Computed values

| Crystal | Symmetry | Theory | ρ [g/cc] | Mean nearest-neighbour (NN) spacing [angstrom] | Unit-cell parameter a [angstrom] | Lattice constant b [angstrom] | Unit-cell edge length c [angstrom] | Average Co-site bond length (12 nearest neighbors) [angstrom] |
|---|---|---|---|---|---|---|---|---|
| CoAg3Cu4 | Pmm2 | DFT-PBEsol | 9.934 | 2.595 | 3.727 | 3.805 | 7.505 | 2.649 |